[RPBE//rev-vdW-DF2] CH3O(a) → CH3(a) + O(a) on the Cu(111) facet: activation barrier from the adsorbed reactant = 1.84 eV